formula; system; method; remark; bond length O-Si [Å]; bond length O-V (to the adsorbate) [Å]
α-cristobalite SiO2(101) surface with 4.9 single silanol groups per nm²; "surface O atom (bonded to Si, and to V of the adsorbate; 0.3 Å below the adsorbate-free surface's top heavy atom) beside the adsorbed product of the step O-H* + VO(OiPr)3 → O-V(OH)(OiPr)3*, surface concentration Γ = 0.61 nm⁻²"; r2SCAN+rVV10; the product may have lower forms; 1.61; 1.85